Computed values

Compound & Space group & System & Method & Density [g/cm³] & Cohesive energy [eV/atom] \\
\hline
BaNiTeO6 & P312, trigonal & non-spin-polarized & r2SCAN+rVV10 & 5.47 & 4.66 \\